Compound & Symmetry & Case & Method & Remark & Result \\
\hline
amorphous indium gallium zinc oxide with an atomic ratio of In:Ga:Zn = 3:1:2 & - & O atom (bonded to 2 In and 2 Zn; 3.82 Å from the defect) at interstitial H (charge +1; as a hydroxyl; nearest metals Zn at 2.3 Å, Zn at 2.4 Å, In at 2.6 Å, In at 2.6 Å and In at 2.8 Å) & LAK on r2SCAN geometries & such values missed their lab check; a learned potential made the glass & ¹⁷O quadrupolar coupling constant C_Q -1.15 MHz \\
decomposition of surface-bound H$_{2}$O to surface-bound OH and hydrogen adatom on Mo(110) & - & - & rev-vdW-DF2 & - & O–H distance in the transition state, breaking bond 1.19 Å; abs(ν$_{imag}$) at the TS, rigid slab 1144 1/cm; net QTAIM charge on the adsorbate in the transition state -0.37 e; zero-point energy contribution to the forward activation barrier -0.18 eV \\
H_i near the interface of nitrided SiO$_{2}$ with polar-face 4H-SiC & - & 4.9 Å into the 4H-SiC from interface 1, the Si face, (0001), of 4H-SiC against nitrided SiO2, bonded to 1 C + 1 Si at charge +1, bonded to 4 Si at charge -1 & TASK & one site in one model; its depth differs with its charge; the same calculation in HSE06 missed its lab check & defect level (+1/-1) above E$_{V}$ of 4H-SiC 1.46 eV \\
Cu(111) surface carrying 13.7 adsorbed fluorine atoms per nm², with no termination before adsorption & - & 0.66 nm² surface cell & r2SCAN+rVV10 & a rebuilt layer, which a real surface needn't reach & average Bader charge before modification on lifted surface Cu bonded to 5 added F -0.03 e; final mean Bader charge on lifted surface Cu with 5 bonds to added F 1.35 e; pre-modification mean bond distance of intact back bonds to Cu for lifted surface Cu coordinated by 5 added F 2.517 Å; average length of the intact Cu–Cu back bonds after surface modification, for a lifted surface Cu bonded to 5 added F 3.093 Å \\
GaN & P63mc & Zr on Ga's site at the inversion domain boundary of the type IDB* on (10-10), charge +1 & DFT (r2SCAN) & - & zirconium Bader net charge at the nearest site to the fault plane 2.32 e; shortest interatomic distance from Zr at the site adjacent to the fault plane (closest site) 2.046 Å; zirconium Bader net charge away from the fault (bulk-like site) 2.31 e; shortest bond length of Zr in the bulk-like region away from the fault 2.051 Å \\
gas-phase dissociative electron attachment e⁻ + Mo(CO)5(CNMe) → Mo(CO)4(CNMe)⁻ + CO & - & CNMe: methyl isocyanide & r2SCAN-D4//ωB97X-D3(BJ) & not checked against measurements & thermochemical threshold E$_{th}$(0 K) 0.07 eV \\
gaseous V(OMe)3⁺ & - & doublet, cation of: trimethoxovanadium & ωB97X-D3(BJ) & - & Hirshfeld atomic charge of V 0.79 e; partial charge on each coordinated methoxy group in the Hirshfeld scheme 0.07 e; Hirshfeld spin population ρ$_{spin}$(V) 1.07; Hirshfeld spin population of each OMe group -0.02 \\
amorphous Al$_{2}$O$_{3}$ with 7.2 OH per 100 Å² of surface & - & MoO2Cl2 adsorbed on a full inhibitor layer of 1,2-ethanedithiol (bound by ethanedithiol + OH* → C2H5S2* + H2O; 2.7 per nm²), 1.11 nm² supercell & r2SCAN+rVV10 & not checked against measurements; includes a rearrangement of the surface; one patch of a glass that a learned potential made; the slab has a lower form & energy of molecular adsorption, with negative values meaning bound -1.09 eV \\
In$_{2}$O$_{3}$ in the amorphous phase & - & O atom (bonded to 4 In; 3.48 Å from the defect) at an O vacancy (charge +2; the missing O was bonded to 3 In; nearest metals In at 2.5 Å, In at 2.7 Å, In at 2.8 Å, In at 2.9 Å and In at 3.6 Å) & DFT (r2SCAN) & such values missed their lab check; a learned potential made the glass & ¹⁷O quadrupolar coupling constant C_Q 2.77 MHz; η (EFG) 0.85 \\
amorphous In-Ga-Zn oxide (In:Ga:Zn = 2:1:1) & - & O atom (bonded to 2 In and 1 Ga; 3.15 Å from the defect) at interstitial H (charge +1; as a hydroxyl; nearest metals Zn at 2.5 Å, In at 2.6 Å, In at 2.7 Å, In at 2.9 Å and In at 3.2 Å) & DFT (r2SCAN) & not checked against measurements; a learned potential made the glass; without the cell's charged background, about 0.2 eV higher per unit of positive charge; with the core hole its sign may differ & initial-state ΔBE(O 1s) vs. the O mean in the defect-free film 0.00 eV; O 1s binding energy shift without final-state effects, relative to the same atom in the absence of the defect 0.05 eV \\
aqueous cleavage of the Si-H bond of SiH(SiH3)2-H (a cluster model of silicon) by HF with acetic acid & - & with 3 extra water molecules treated explicitly, 1 mol L⁻¹ preassembled etchant, via an associative pathway & ωB97M-V/C-PCM//B3LYP-D4 & this method missed its lab check; in ωB97M-V/SMD it lies below a neighboring minimum, so is no barrier from that side & ΔG‡(TS1) relative to separated reactants (Si–F formation + 3 H transfers, 25 °C) 96.1 kJ mol⁻¹; free energy of the second transition state (Si–H bond breaking with 2 hydrogen transfers) with respect to the isolated reactants at 25 °C 92.4 kJ mol⁻¹ \\
amorphous SiO$_{2}$ with 4.1 OH per 100 Å² of surface & - & reaction O-H* + MoCl5 → O-MoCl4* + HCl at a full inhibitor layer of (tert-butyl)(dimethylamino)dimethylsilane (bound by SiMe2(tBu)(NMe2) + H* → SiC6H15* + C2H7N; 2.1 per nm²), less one molecule per cell,, 10 Pa gas pressure, 1.45 nm² cell & transition-state theory on rev-vdW-DF2//r2SCAN+rVV10 & not checked against measurements; one patch of a glass that a learned potential made; the slab has a lower form; with estimated vibrations & E$_{a}$(from adsorbed state, 400 °C) in the Arrhenius rate law 0.87 eV; log k (base 10, k in s⁻¹) for the surface reaction from the adsorbed state at 400 °C 6.7; log10 of the backward rate constant (s⁻¹) at 400 °C 7.2; Arrhenius activation energy for desorption of the gaseous product at 400 °C 0.37 eV; log10 k$_{des}$ (k$_{des}$ in s⁻¹) for the gaseous product at 400 °C 11.6; log10 γ (γ = reaction probability per collision) at 400 °C -6.6 \\
bare monoclinic HfO2(-111) & - & surface Hf atom (bonded to 6 O, and to C of the adsorbate; 0.8 Å below the adsorbate-free surface's top heavy atom) beside intact adsorbed AlEt3, coverage 0.76 per nm² & PBEsol ΔSCF on r2SCAN+rVV10 geometries & its lab check passed, but had no case like this; its calibration, in a metal, may not carry over; less sure for a transition metal in a compound & Hf 4f7/2 XPS binding energy referred to the vacuum level of the surface before adsorption and calibrated to a single measured peak 21.26 eV \\
InGaZnO$_{4}$ (amorphous, low density, 5.53 g/cm³) & - & In atom (neighbours O at 2.05, 2.06, 2.08 and 2.09 Å; nearest metal In at 3.21 Å; 2.26 Å from the defect) at an O vacancy (charge +1; the missing O was bonded to 1 In, 1 Ga and 1 Zn; nearest metals Ga at 1.7 Å, Zn at 1.9 Å, In at 2.3 Å, Ga at 2.8 Å and Ga at 3.3 Å) & HSE06 on r2SCAN geometries & a learned potential made the glass; this form is never the stable one in HSE06 & integrated s spin density within the atom's PAW sphere 0.006 electrons; p-orbital spin population in the atom's PAW sphere 0.004 electrons; atomic d spin population ρ$_{d}$ within the PAW radius 0.003 electrons \\
orthorhombic Pca2₁ Hf$_{0.5}$Zr$_{0.5}$O$_{2}$ & - & Hf$_{16}$Zr$_{16}$O$_{64}$ SQS (one configuration), (001) film strained biaxially by +1%, collective polarization reversal, o-t-o path & r2SCAN+rVV10 & - & volume per cation site (TS) 34.07 Å³; computed band gap (at the transition state) 4.9 eV \\
AlAs & - & interstitial H atom (H$_{\mathrm{i}}$), +1 charge state, excluding phonon scattering by free carriers & PBEsol (partly with r2SCAN force constants) + T-matrix and Boltzmann transport & the same calculation in r2SCAN missed its lab check on dopants that give free carriers; the defect's scattering is probably a little low; rough, as an atom is too loosely held to be harmonic & n$_{defect}$ for a 10% reduction in κ$_{L}$ at 300 K 1.2e+18 cm^-3; n$_{defect}$ for a 50% reduction in κ$_{L}$ at 300 K 3.1e+19 cm^-3 \\
splitting of chemisorbed SiCl$_{2}$F into adsorbed SiCl$_{2}$ and a fluorine adatom on Si-terminated CoSi$_{2}$(111) & - & - & RPBE//rev-vdW-DF2 & not checked against measurements & ΔE$_{rxn}$ (species adsorbed separately) 0.29 eV \\
shorted metal-ferroelectric-metal structure of Pca2_1 HfO$_{2}$(001) with Hf(0001) as top and bottom electrodes & - & abrupt-interface single-domain slab with 8 cation planes, film lattice imposed in plane on hcp Hf, zero of polarization at cubic fluorite & r2SCAN+rVV10 & the same calculation in HSE06 missed its lab check; the electrode is strained by up to 5.6% & electron Schottky barrier height with polarization pointing away from the interface 1.25 eV; electron SBH at the interface on the head side of the polarization vector 1.68 eV; Φ$_{p}$ (P pointing away from the interface) 3.75 eV; depth of the valence-band maximum below the electrode Fermi level (P toward the interface) 3.32 eV \\
Rh (fcc) Σ=5 symmetric tilt GB, GB plane (210), rotation axis [001] & - & - & RPBE & not checked against measurements & separation energy 3.26 J/m^2 \\
amorphous Ga-Zn oxide (Ga:Zn = 1:2) & - & Zn atom (neighbours O at 1.89, 1.92, 2.10, 2.23 and 2.31 Å; nearest metal Ga at 2.78 Å; 6.88 Å from the defect) at an O vacancy holding one H (charge 0; as H on metal; the missing O was bonded to 2 Ga and 1 Zn; nearest metals Zn at 1.6 Å, Ga at 1.8 Å, Zn at 3.0 Å, Ga at 3.0 Å and Zn at 3.4 Å) & DFT (r2SCAN) & not checked against measurements; a learned potential made the glass; the isotropic part lacks core polarization; this form is never the stable one in HSE06 & contact hyperfine coupling to the Zn-67 nucleus -6.8 MHz; smallest-magnitude principal value of the ⁶⁷Zn hyperfine tensor -6.5 MHz; principal value of A(⁶⁷Zn) with the second-largest magnitude -6.8 MHz; largest-magnitude principal value of the ⁶⁷Zn hyperfine tensor -7.1 MHz \\
(0001) surface of rhenium carrying 1.0 F per nm² on the terrace & - & etch step *ReF4 + *F → ReF5(g) (the Re is an adatom, and takes F from the terrace), 1.05 nm² surface cell & rev-vdW-DF2//r2SCAN+rVV10 & not checked against measurements; a higher saddle may lie on the way; the open-shell product is less sure & overall barrier height with desorption, max(E$_{j}$ − E$_{i}$) for state j after state i 3.72 eV \\
a-InZnO (In:Zn = 1:3) & - & O atom (of a hydroxyl; neighbours Zn at 2.02 Å (which has 4 O), In at 2.23 Å (6 O), In at 2.50 Å (6 O); H at 0.993 Å; 0.99 Å from the defect) at interstitial H (charge +1; as a hydroxyl; nearest metals Zn at 2.1 Å, Zn at 2.4 Å, In at 2.6 Å, In at 2.7 Å and Zn at 2.7 Å) & DFT (r2SCAN) & not checked against measurements; a learned potential made the glass; includes a lasting rearrangement of the glass; without the cell's charged background, about 0.2 eV higher per unit of positive charge; with the core hole its sign may differ & initial-state ΔBE(O 1s) vs. the O mean in the defect-free film 0.49 eV; O 1s binding energy shift without final-state effects, relative to the same atom in the absence of the defect 1.02 eV \\
MoO$_{2}$Cl$_{2}$ on 1 ML H-capped Si(110) (one H atop each top Si) & - & 0.80 intact molecules per nm² & RPBE-D3//r2SCAN+rVV10 & not checked against measurements; at best metastable, as a reacted form is lower in r2SCAN+rVV10 & adsorption energy E$_{ads}$ (negative = exothermic) -0.37 eV \\
gaseous SiMe2Cl & - & name: chlorodimethylsilicon & B2GP-PLYP-D3(BJ)//ωB97X-D3(BJ) & - & AEA 1.43 eV \\
wurtzite Al$_{0.75}$Sc$_{0.25}$N co-doped with Mg (4.17% of cation sites) and Si (4.17% of cation sites) & - & stress-free, Al$_{32}$Sc$_{12}$Si$_{2}$Mg$_{2}$N$_{48}$ SQS supercell, one configuration, monodomain & DFT (r2SCAN) & not checked against measurements & piezoelectric stress constant e33 2.18 C/m²; piezoelectric stress constant e31 -0.68 C/m²; piezoelectric stress constant e15 -0.27 C/m²; piezoelectric modulus e$_{31}$,f of a laterally clamped film -1.79 C/m² \\
the gas-phase dissociation Mo(C4H6)(CO)2 → Mo(C4H6)(CO) + CO & - & ligand: butadiene & ωB97M-V//ωB97X-D3(BJ) & not checked against measurements; far from the other functionals & bond dissociation energy D_0 1.73 eV \\
Au/TiN(100) (single adatom, bare surface) & - & - & transition-state theory on RPBE with r2SCAN+rVV10's prefactor & the same calculation in r2SCAN+rVV10 missed its lab check on barriers; the program warned about an electronic state; only a scale, as the barrier is under 3 kT & hopping rate per path in the easiest direction at 250 °C 4.6e+10 s⁻¹; hopping rate per path in the easiest direction at 400 °C 7.7e+10 s⁻¹ \\
gas-phase dissociative electron attachment e⁻ + ZnEtI → ZnEt⁻ + I & - & - & CCSD(T)//ωB97X-D3(BJ) & not checked against measurements & thermochemical threshold E$_{th}$(0 K) 2.64 eV \\
HfBr$_{4}$ adsorbed on the bare (0001) facet of Co & - & 1.19 intact molecules per nm² & r2SCAN+rVV10 & - & minimum Hf-Co distance between adsorbate Hf and surface Co 2.29 Å; minimum Br-Co distance between adsorbate Br and surface Co 2.63 Å; largest-magnitude change in Br-Hf bond length on adsorption (signed) 0.290 Å \\
Al3Y & P63/mmc & Y on Al's site paired with one Al vacancy & DFT (r2SCAN) & not checked against measurements & binding energy (Al vacancy and Y on Al's site, isolated defects minus complex) 0.98 eV \\
free-standing ZrO$_{2}$ slab (parent phase: polar orthorhombic Pca21, orientation: (001), cation layers: 12) & - & polar axis ∥ c, adsorbate-free, P+ and P− faces refer to the as-cut slab & r2SCAN+rVV10 & not checked against measurements; the film left that phase as it relaxed, and what it became depends on the search & surface excess stress per side of the slab, parallel to the 5.06 Å cell axis (negative if compressive) -15.05 N/m; half the slab's total excess 2D stress perpendicular to the 5.06 Å lattice vector (tensile positive) -9.43 N/m; magnitude of the shear component of the excess stress per face along the 5.06 Å axis 0.03 N/m \\
gaseous WCl2Br2⁺ & - & doublet, cation of: dibromodichlorotungsten & ωB97X-D3(BJ) & - & Hirshfeld atomic charge of W 0.57 e; charge on each chlorine atom by Hirshfeld partitioning 0.07 e; charge on each bromine atom by Hirshfeld partitioning 0.14 e; Hirshfeld spin population ρ$_{spin}$(W) 0.71; Hirshfeld spin population ρ$_{spin}$ of each Cl 0.06; Hirshfeld spin population ρ$_{spin}$ of each Br 0.08 \\